First-principles data

ordered K2MgZr0.5Ti0.5Si2 (space group P-42m, tetragonal) was studied in r2SCAN, where its incompressibility equals 29 GPa.